Task: estimate the DFT-PBEsol result for Be2HgZnSe4 (Cm) (+5.4% shear strain between [100] and [010]).
Answer: strain energy 4.790 meV atom⁻¹ and τ 1.354 GPa

Q: What does DFT (r2SCAN) give for Li4BaN2 (I41/amd)?
A: The calculated minimum direct band gap is 1.391 eV.

Q: What does DFT-PBEsol give for V3IrPt2 (C2/m)?
A: The Debye temperature derived from elastic moduli is 446.8 K.

Task: estimate the hybrid DFT (HSE06) result for Ca3BeN2O (P4/mmm).
Answer: calculated minimum direct band gap 2.370 eV, hole effective mass mh* harmonically averaged over directions 0.727 m₀, isotropic shear modulus μ (Hill approximation) 49.43 GPa, Young's modulus E in the Hill approximation 127.0 GPa, second-order elastic constant C11 193.0 GPa and second-order elastic constant C12 38.79 GPa

Q: What does rVV10 give for VInSbF6 (P3) (under biaxial strain of +2% in the (0001) plane) (remark: without LO-TO splitting)?
A: The highest-frequency Γ mode without LO–TO splitting is 391 1/cm.

Q: What does HSE06+D3(BJ) give for In2Ga2TeS5 (Cm)?
A: The effective mass of electrons is 0.22 m₀.

Task: estimate the GW (G0W0 from HSE06) result for MgAl2Se4 (I-42m).
Answer: calculated band gap 3.8 eV

Q: What does hybrid DFT (HSE06) give for anti-ReO3-type sodium nitride (remark: without LO-TO splitting)?
A: The highest-frequency Γ mode without LO–TO splitting is 388 1/cm.

Task: estimate the DFT (r2SCAN) result for L10 AuCu (P4/mmm) (-2.4% uniaxial deformation along [001], cell otherwise fixed).
Answer: softest optical mode frequency at q = 0 (negative if unstable) 150.2 1/cm

Task: estimate the DFT-PBEsol result for LiCuGa2Se4 (I-4) (+1.5% uniaxial strain along [110], other dimensions held).
Answer: strain energy 1.355 meV atom⁻¹ and uniaxial stress (+ tensile, − compressive) 1.297 GPa

Q: What does DFT-PBEsol give for Co6SiGe2 (P-62m)?
A: The polycrystalline shear wave velocity is 3.045 km/s and the Debye temperature derived from elastic moduli is 456.6 K.

Q: What does hybrid DFT (HSE06) give for Co2PtPd (P4/mmm) (remark: doubtful: the cell isn't fully relaxed)?
A: The mean density of states in a window of roughly ±0.2 eV centred on EF is 0.341 states/eV per atom, the spin polarisation in the vicinity of the Fermi level is -41.02 % and the highest spin moment of any atom is 2.494 Bohr magnetons.

Task: estimate the DFT (r2SCAN) result for Sc2ZrAlN (P4/mmm).
Answer: calculated band gap 0.0 eV

Q: What does AM05 give for TaMo2 (Fd-3m)?
A: The formation enthalpy is 0.1 eV atom⁻¹.

Q: What does hybrid DFT (HSE06) give for LaHf2Al4 (I4/mmm) (lattice fixed to that of LaNb2Al4)?
A: The mean density of states in a window of roughly ±0.2 eV centred on EF is 0.642 states/eV per atom.

Q: What does DFT-PBEsol give for Mg2Hg4Se5Te (P3m1) (lattice fixed to that of Mg2Cd4Se5Te)?
A: The softest optical mode frequency at q = 0 (negative if unstable) is 14.52 1/cm.

Task: estimate the HSEsol result for dihafnium silicide (I4/mcm) (under biaxial strain of -1.2% in the (001) plane).
Answer: mean density of states in a window of roughly ±0.2 eV centred on EF 0.333 states/eV per atom, strain energy 5.133 meV atom⁻¹ and mean in-plane stress σ∥ (positive = tensile) -3.809 GPa

Q: What does r2SCAN50 give for cubic calcium metagermanate perovskite (Pm-3m)?
A: The calculated minimum direct band gap is 8.245 eV.

Q: What does DFT (r2SCAN) give for Ti2WAl (P4/mmm)?
A: The volume per atom is 16 Å³/atom.

Task: estimate the hybrid DFT (HSE06) result for FeCo3Al2 (P4/mmm).
Answer: calculated band gap 0.0 eV

Q: What does DFT-PBEsol give for ordered In0.25Ga0.25Al0.5Sb (Amm2) (remark: without LO-TO splitting)?
A: The highest-frequency Γ mode without LO–TO splitting is 317 1/cm.

Task: estimate the DFT-PBEsol result for KInO2 (P63/mmc).
Answer: formation enthalpy -1.7 eV atom⁻¹

Q: What does hybrid DFT (HSE06) give for CsNaS (P4/nmm)?
A: The formation enthalpy is -1.1 eV atom⁻¹.

Q: What does PET-MAD-S 1.6 (machine-learned potential) give for ordered RuRh2In2.5Ga0.5 (I4mm) (+3% uniaxial deformation along [110])?
A: The softest optical mode frequency at q = 0 (negative if unstable) is 59.56 1/cm.

Task: estimate the DFT (r2SCAN) result for LuScIn2N4 (P2/m).
Answer: volume per atom 13 Å³/atom

Q: What does hybrid DFT (HSE06) give for ordered Sr2Si0.5Ge0.5O4 (F222) (sheared by +1.5% between the [100] and [001] axes) (remark: without LO-TO splitting)?
A: The highest-frequency Γ mode without LO–TO splitting is 889 1/cm.

Task: estimate the OFR2 result for YRu (Pm-3m).
Answer: volume per atom 19 Å³/atom

Q: What does SOGGA give for In5As3S3 (Pmm2)?
A: The volume per atom is 28 Å³/atom.

Task: estimate the BEEF-vdW result for double perovskite strontium aluminum tantalate (+1.2% uniaxial deformation along [001]).
Answer: volume per atom 12 Å³/atom

Task: estimate the hybrid DFT (HSE06) result for Zn2GeO4 (I-42m) (remark: doubtful: it includes the strain energy of another functional's geometry).
Answer: formation enthalpy -1.7 eV atom⁻¹

Q: What does rev-vdW-DF2 give for Rh3Sn (Pm-3m)?
A: The softest optical mode frequency at q = 0 (negative if unstable) is 121.2 1/cm.

Q: What does DFT (r2SCAN) give for ordered LiBa0.5Sr0.5Sb (P-3m1)?
A: The hole effective mass mh* harmonically averaged over directions is 0.236 m₀.